compound; method; remark; log10 of the forward rate constant in s⁻¹ (200 °C, per site at unit coverages); log10 of the forward rate constant in s⁻¹ (300 °C, per site at unit coverages); log10 of the forward rate constant in s⁻¹ (400 °C, per site at unit coverages); log10 of the backward rate constant in s⁻¹ (300 °C, per site at unit coverages)
step in which adsorbed CH3 and adsorbed O react to give adsorbed CH2 and adsorbed OH on Mo(111); harmonic transition-state theory on optB88-vdW//rev-vdW-DF2; the same calculation in rev-vdW-DF2 missed its lab check on barriers; 2.0; 3.9; 5.2; 8.2